Calculated properties

compound	system	functional	remark	result
interstitial H near the interface of pseudomorphic Si0.5Ge0.5 on Si(001)	4.1 Å into Si from interface 1, 2 Si bonds at q = +1, 1 Si bonds at q = -1	HSE06	one site in one model; a metastable level; this method missed its lab check; includes rebonding	vertical level above valence band of Si0.5Ge0.5 (charge -1 to 0) -0.18 eV; relaxation energy after the vertical transition (charge -1 to 0) 0.31 eV; mass-weighted displacement ΔQ between the charge states (0/-1) 5.1 amu^½ Å
cleavage of iodine from surface-bound MoI3, with MoI2 and I both staying adsorbed, on tetragonal MoSi2(112) terminated by silicon	-	r2SCAN+rVV10//rev-vdW-DF2	this method puts whole depositions too far uphill	reaction energy (each species adsorbed separately) -0.33 eV